Simulation summary

r2SCAN gives the neutral hydrogen interstitial in C5SiTa5Ti [Cm, no. 8] (36-atom cell, from the pure elements) a defect formation energy of 0.4 eV.
r2SCAN gives a neutral mercury-on-sulfur antisite (site 5 of 6) in Cd4HgS6Zn [P3m1, no. 156] (36-atom cell, from the pure elements) a defect formation energy of 4.1 eV.